{"formula": "Mn2Ni3Ge", "sg": "#194", "xc": "DFT (LDA)", "remark": "doubtful: it includes the strain energy of another functional's geometry", "formation energy [eV per atom]": 0.03}